First-principles data

Ge2TiSiO8 (#47) by GGA-PBEsol → effective mass of electrons 0.77 m0
orthorhombic BeSiN2 (Pna21), neutral Be-on-Si antisite, 32-atom cell by LDA (remark: doubtful: differences from other cells or methods may come from unequal k-meshes, smearings or other settings) → maximum site-projected spin moment 0.062 μ_B
SrCa2N2 (#164), (11-20) surface, 7.9 Å thick film by HSE → mean NN distance 2.344 Å, z_max − z_min of the slab's atomic positions 6.021 Å, shortest interatomic distance 2.268 Å
La2AsTe (#166) by HSE12 → calculated band gap E_g 0.00 eV
ScInTe2 (#160) by HSE (remark: doubtful: the average over energy may be far from the value at the Fermi level itself, and can even change the other way) → density of states within about 0.4 eV of the Fermi energy 0.161 states/eV per atom
B4PAs2Sb (#160), (11-20) surface, 3.4 Å thick film by GGA-PBEsol → VBM depth below vacuum 5.36 eV
MnAu5Cu2 (#55), neutral missing Au atom (site 2 of 3), supercell of 32 atoms by r²SCAN → mean outward NN displacement Δr around the defect -0.067 Å, largest atomic shift in the host crystal 0.171 Å
AgAlSiS4 (#82), Ga substituting for Al, sublattice concentration 1/5 by r²SCAN → substitution energy E_sub 1.08 eV
RaBiO2I (Cmcm), (100) surface, 6.2 Å film by HSE → VBM depth below vacuum 6.98 eV
In7N2P3As2 (#8), Sn substituting for As (site 1 of 2), Sn doping level: 25% by LDA (remark: doubtful) → total spin magnetic moment of the cell 0.243 μ_B, maximum site-projected spin moment 0.044 μ_B
ordered Mg0.5Zn0.5S (#62), (010) surface, 7.3 Å thick film by HSE (remark: doubtful: the cells may differ in a second way, such as a distortion that only some of them made, so their differences needn't come from the stated change) → surface energy 0.38 J/m2
RhPdNi2Ge2 (P4mm), neutral Ge vacancy (next to 4 Ni, 1 Pd and 4 Rh), 24-atom cell by r²SCAN → mean outward NN displacement Δr around the defect -0.020 Å, largest atomic shift in the host crystal 0.096 Å
Mg2LaPt (#63), (010) surface, 5.2 Å thick film by HSE (remark: doubtful: it includes the strain energy of another functional's geometry) → surface energy 0.84 J/m2
IrRhCo2 (#119), (100) surface, 5.4 Å thick film by HSE → magnetization M 1.69 μB per atom
Sn2TiO4 (#135) by SevenNet-l3i5+D3(BJ) (machine-learned potential) → ΔE_f -2.09 eV/atom
CrPt3 (#139), neutral missing Cr atom, supercell of 32 atoms by r²SCAN → density of states within about 0.4 eV of the Fermi energy 1.033 states/eV per atom, spin polarisation of the electronic states near the Fermi level 3.53 %, total spin magnetic moment of the cell 3.239 μ_B, maximum site-projected spin moment 3.118 μ_B
Y2PdGe (P21/m), (001) surface, 14.5 Å film by r²SCAN+SOC (remark: doubtful: it includes the strain energy of another functional's geometry) → surface energy 1.31 J/m2
Ba4Bi2S (#12) by evGW0@r²SCAN → calculated max. energy gap near E_F 0.650 eV, calculated energy gap between occupied and unoccupied states 0.650 eV
La2TaIr3Si4 (P-4m2), W substituting for Ta, 1 in 4 by HSE → substitution energy E_sub 1.04 eV
LaAg2Al2 (#67), Li substituting for Ag (4-fold site), sublattice concentration 1/12 by GGA-PBEsol → density of states within about 0.4 eV of the Fermi energy 0.624 states/eV per atom
Ta3V2Mo3 (#71) by SevenNet-0 (machine-learned potential) → ΔE_f -0.16 eV/atom
ordered HfS0.5Se1.5 (#31), ultrathin sheet, thickness of 2 layers by optB88-vdW → reciprocal of the direction-averaged inverse hole effective mass 0.194 m0
Ag4TiTe4 (#121) by GGA-PBEsol → onset of the high-absorption region (α ≥ 10/μm) 1.433 eV, reflectivity R(λ = 589 nm) 43.51 %, n at 589 nm 3.490, imaginary part of the refractive index at 589 nm 2.134, n at 193 nm 1.640, imaginary part of the refractive index at 193 nm 2.094
Hf2Al2Si2C5 (#160) by HSE → density of states within about 0.4 eV of the Fermi energy 0.113 states/eV per atom
FeSbTe (#62) by HISS (remark: not the ground state; doubtful: it relaxed to a cell whose proportions differ from the given one's by over 8%) → calculated band gap E_g 0.27 eV
Sr2SnO4 (Cmce), Sc substituting for Sn, 25% Sc by GGA-PBEsol → total spin magnetic moment of the cell 1 μ_B, maximum site-projected spin moment 0.192 μ_B
Mn2CoAl (#99), (110) surface, 4.0 Å thick film by GGA-PBEsol (remark: doubtful) → work function Φ 4.79 eV
CoB (I41/amd), (110) surface, 4.1 Å film by r²SCAN+rVV10 → density of states within about 0.2 eV of the Fermi energy 0.558 states/eV per atom
Pt2CuZn (#166), neutral missing Pt atom, 36 atoms per supercell, pure elements as reference by PET-OMAD-S (machine-learned potential) → defect formation enthalpy ΔH_f 1.74 eV
FeGa5 (#140), Pt substituting for Fe, sublattice concentration 1/8 by r²SCAN → density of states within about 0.4 eV of the Fermi energy 0.400 states/eV per atom, spin polarisation of the electronic states near the Fermi level -38.45 %, total spin magnetic moment of the cell 10.47 μ_B, maximum site-projected spin moment 1.874 μ_B
In2TeS4 (I4/m), (100) surface, 14.5 Å film by r²SCAN → CBM depth below vacuum 4.55 eV
Sn2Ag3AuIn2Bi2 (P3m1) by r²SCAN+D3(BJ)-ATM → ΔE_f 0.14 eV/atom